Calculated properties

According to DFT (r2SCAN), Ti2Cu2C (R-3m) has a c-axis resistivity scaling figure of merit (ρ0λ) of 19.38 10⁻¹⁶ Ω m².
According to DFT (r2SCAN), CaIn3Zn (I4mm) has a c-axis resistivity scaling figure of merit (ρ0λ) of 62.13 10⁻¹⁶ Ω m².
At the DFT (r2SCAN) level, TaHfVN3 (P-6) shows a c-axis resistivity scaling figure of merit (ρ0λ) of 13.73 10⁻¹⁶ Ω m².
According to DFT (r2SCAN), Y2LuInO (P4/mmm) has a c-axis resistivity scaling figure of merit (ρ0λ) of 15.90 10⁻¹⁶ Ω m².
At the DFT (PBEsol) level, CaMg3La2 (P4/mmm) (in the SrMg3La2 lattice) shows a c-axis resistivity scaling figure of merit (ρ0λ) of 23.04 10⁻¹⁶ Ω m².
At the DFT (PBEsol) level, Mg2Pt (I4/mcm) (on the lattice of Mg2Ni) shows a c-axis resistivity scaling figure of merit (ρ0λ) of 22.46 10⁻¹⁶ Ω m².
At the DFT (PBEsol) level, GaAl5 (P-6m2) shows a c-axis resistivity scaling figure of merit (ρ0λ) of 4.657 10⁻¹⁶ Ω m².
According to DFT (PBEsol), TiMo2CN2 (I4mm) has a c-axis resistivity scaling figure of merit (ρ0λ) of 51.49 10⁻¹⁶ Ω m².
According to DFT (r2SCAN), Sr2IrCuC (P4/mmm) has a c-axis resistivity scaling figure of merit (ρ0λ) of 8.155 10⁻¹⁶ Ω m².
At the DFT (r2SCAN) level, Ti3TaZn2 (P-3m1) (on the lattice of Ti3TaSn2) shows a c-axis resistivity scaling figure of merit (ρ0λ) of 12.80 10⁻¹⁶ Ω m².
At the DFT (PBEsol) level, AuNiSn (P4/nmm) (in the CuNiSn lattice) shows a c-axis resistivity scaling figure of merit (ρ0λ) of 8.443 10⁻¹⁶ Ω m².
According to DFT (r2SCAN), InSnO2 (R-3m) has a c-axis resistivity scaling figure of merit (ρ0λ) of 173.7 10⁻¹⁶ Ω m².
At the DFT (r2SCAN) level, InPt2Te3 (P-3m1) shows a c-axis resistivity scaling figure of merit (ρ0λ) of 15.77 10⁻¹⁶ Ω m².
At the DFT (r2SCAN) level, Ca2AgZn (P4/mmm) shows a c-axis resistivity scaling figure of merit (ρ0λ) of 10.31 10⁻¹⁶ Ω m².
At the DFT (r2SCAN) level, PtAl5 (P-3m1) shows a c-axis resistivity scaling figure of merit (ρ0λ) of 8.151 10⁻¹⁶ Ω m².
According to DFT (r2SCAN), CaZn2SiAs (I4mm) has a c-axis resistivity scaling figure of merit (ρ0λ) of 8.081 10⁻¹⁶ Ω m².
According to DFT (r2SCAN), TiAg2 (P4/nmm) has a c-axis resistivity scaling figure of merit (ρ0λ) of 10.09 10⁻¹⁶ Ω m².
According to DFT (r2SCAN), CaLu3 (P-6m2) has a c-axis resistivity scaling figure of merit (ρ0λ) of 47.80 10⁻¹⁶ Ω m².
According to DFT (r2SCAN), Ta4NiAl (I422) (in the Zr4NiAl lattice) has a c-axis resistivity scaling figure of merit (ρ0λ) of 12.34 10⁻¹⁶ Ω m².
At the DFT (PBEsol) level, LaRu3B2 (P6/mmm) shows a c-axis resistivity scaling figure of merit (ρ0λ) of 8.761 10⁻¹⁶ Ω m².
According to DFT (r2SCAN), ZnRuAs (P4/nmm) has a c-axis resistivity scaling figure of merit (ρ0λ) of 19.09 10⁻¹⁶ Ω m².
According to DFT (r2SCAN), WNi3Ga2 (P4/mmm) has a c-axis resistivity scaling figure of merit (ρ0λ) of 13.27 10⁻¹⁶ Ω m².
According to DFT (PBEsol), CaCdSi (P4/nmm) (on the lattice of CaMgSi) has a c-axis resistivity scaling figure of merit (ρ0λ) of 67.40 10⁻¹⁶ Ω m².
According to DFT (r2SCAN), Y4ZnAl (P4/mmm) has a c-axis resistivity scaling figure of merit (ρ0λ) of 21.65 10⁻¹⁶ Ω m².